| compound | symmetry | system | theory | remark | energy of substitution [eV] |
|---|---|---|---|---|---|
| Sc3CuZn3Si2 | P31m | Sn substituting for Si, 1 in 6 | GGA-PBEsol | - | 0.80 |
| TiPdNi4 | F-43m | In substituting for Pd, 1 in 4 | GGA-PBEsol | - | -0.41 |
| intermetallic WPd4Au | Pmmm | nickel replacing palladium (Ni_Pd) (next to 4 Au, 7 Pd and 1 W), on 1 of 24 sublattice sites | GGA-PBEsol | - | 0.42 |
| Cs2MgCdP2 | P-4m2 | Sb substituting for Cd, 1 in 8 | LDA | - | 2.02 |
| CdAs2 | I4122 | Au substituting for As, 1 in 16 | HSE | doubtful: it includes the strain energy of another functional's geometry | 1.43 |
| Ag | Fm-3m | Ge substituting for Ag, 1 in 27 | HSE | doubtful | 0.23 |
| GaTaO4 (gallium tantalum oxide) | Cmmm | nitrogen replacing oxygen (N_O) (next to 1 Ga and 2 Ta), on 1 of 16 sublattice sites | r2SCAN+D3(BJ)-ATM | - | 4.86 |
| Sc5Si3 (scandium silicide) | P6_3/mcm | tin replacing scandium (Sn_Sc) (15-fold site), on 1 of 20 sublattice sites | LDA | doubtful: it includes the strain energy of another functional's geometry | 1.16 |
| Cu2CdSnS2Se2 | C2 | gallium replacing tin (Ga_Sn), on 1 of 4 sublattice sites | MS1 | doubtful: it includes the strain energy of another functional's geometry | -0.59 |
| In2Al4P3As3 | P3m1 | Ge substituting for In (next to 3 As and 1 P), 1 in 8 | GGA-PBEsol | - | 0.80 |
| NiZnAs | F-43m | Co substituting for Ni, 1 in 8 | LDA | doubtful: it includes the strain energy of another functional's geometry | 0.42 |
| Nb3B2 (niobium boride) | P4/mbm | zinc replacing niobium (Zn_Nb) (12-fold site), on 1 of 18 sublattice sites | GGA-PBEsol | - | 0.98 |